I1 Sc1 Te1 (space group P3m1, #156), 2D slab, 2 monolayers by HSE06+D3(BJ) (remark: doubtful) -> electron affinity (EA) 3.28 eV
Ge8 Si3 Sn1 (space group Cm, #8), neutral Si monovacancy (VSi) (next to 3 Ge and 1 Si), 24-site supercell, all Δμ = 0 relative to the elemental phases by HSE06 hybrid DFT (remark: doubtful: it includes the strain energy of another functional's geometry) -> energy of formation 2.07 eV
Ni1 Sb1 Yb1 (space group F-43m, #216), neutral antisite Yb on the Ni sublattice (YbNi), simulation box of 24 atoms by DFT (PBEsol) -> average displacement of first-nearest-neighbor atoms away from the defect site 0.164 Å, max. displacement of host atoms 0.179 Å
Bi2 Pd1 Y1(101) (space group P4/nmm, #129), 8.2 Å thick film by PET-OMAD-S (machine-learned potential) -> specific surface energy 0.72 J/m²
Ge1 Pb1 Se3 Sn2 Te1 (space group Amm2, #38) by DFT-LDA (remark: doubtful) -> hole effective mass (harmonic mean over directions) 0.124 mₑ
Ag3 Cu3 Pt2 (space group C2/m, #12) by PET-OMat-S (machine-learned potential) -> V/N 15.1 Å3/atom
Fe1 Mn1 Ta2(110) (space group Fm-3m, #225), 4.3 Å thick film by r2SCAN meta-GGA -> magnetic moment 0.63 Bohr magnetons per atom
Fe3 Pt5 (space group C2/c, #15), Fe-site Co (CoFe) (next to 4 Fe and 8 Pt), sublattice concentration 1/12 by r2SCAN+rVV10 -> N(E) within ~0.4 eV of EF 0.580 states/eV per atom, spin polarization around the Fermi energy -46.64 %, net magnetic moment of the simulation cell (spin only) 45.72 μB, maximum local spin moment 3.421 μB
Ga3 In1 Se4, 2D slab by DFT-LDA (remark: doubtful) -> ionisation energy 5.96 eV
Bi3 Ca2 In2, (001) thin film, thickness ≈ 10 Å, indexed as {0001} in the underlying hexagonal cell by HSE06 hybrid DFT -> N(E) within ~0.2 eV of EF 0.383 states/eV per atom
In3GaAl2AsP5 (space group Cm) by SCAN+rVV10 -> hole effective mass (harmonic mean over directions) 0.239 mₑ
Al4 Cu1 Pd1 Sc2 (space group Amm2, #38) by r2SCAN+rVV10 -> V/N 16.6 Å3/atom
fluorite-type PtIn2, Pt-site Hf (HfPt), sublattice concentration 1/8 by HSE06 hybrid DFT -> substitution energy E_sub 3.72 eV
Ca1 Ge8 Mg3 O20 (space group Pm, #6) by DFT (PBEsol) -> ΔEf -2.08 eV atom⁻¹
Rb2Pd3S4 (space group Fddd), (010) surface, 10.7 Å film by r2SCAN+rVV10 (remark: doubtful: it includes the strain energy of another functional's geometry) -> specific surface energy 0.99 J/m²
Ag1 F6 Fr2 K1 (space group Fm-3m, #225), neutral F monovacancy (VF), 30-site supercell, all Δμ = 0 relative to the elemental phases by r2SCAN+D4 -> energy of formation 1.43 eV
Ag6 Ba2 In1(10-11) (space group P-3m1, #164), 8.2 Å thick film by HSE06 hybrid DFT -> work function Φ 3.19 eV
PtPdNi2 (space group R3m) by SevenNet-0 (machine-learned potential) -> elastic stiffness constant C44 51.40 GPa, Voigt-Reuss-Hill Poisson ratio ν_VRH 0.367, longitudinal sound velocity vl (polycrystalline) 4.710 km/s, transverse wave speed cT in a polycrystalline solid 2.161 km/s, ΘD (elastic) 305.0 K
Ge5 Te6 (space group C2/m, #12), neutral Ge monovacancy (VGe) (site 1 of 3), simulation box of 33 atoms by DFT-LDA -> N(E) within ~0.4 eV of EF 0.580 states/eV per atom
Co1 In2 Sc3 (space group P4/mmm, #123), neutral Co monovacancy (VCo), simulation box of 24 atoms by r2SCAN meta-GGA -> N(E) within ~0.4 eV of EF 0.464 states/eV per atom, spin polarization around the Fermi energy 3.45 %, maximum local spin moment 1.601 μB
Al9 In3 Rh4 (space group P1, #1) by DFT (PBEsol) -> ΔEf -0.48 eV atom⁻¹
Ag2 Al1 Ba1(10-10) (space group P63/mmc, #194), 4.0 Å thick film by r2SCAN meta-GGA -> avg. NN distance rNN 2.845 Å, height difference between the highest and lowest nuclei in the film 2.724 Å, minimum atomic pair distance r_min 2.695 Å
Cu1 F1 S1 Sr1(100) (space group P4/nmm, #129), 5.8 Å thick film by SG4 (remark: doubtful: it includes the strain energy of another functional's geometry) -> specific surface energy 0.66 J/m²
Mg1 Rh1 Si2(010) (space group Cmcm, #63), 4.5 Å thick film by DFT (PBEsol) -> specific surface energy 1.40 J/m²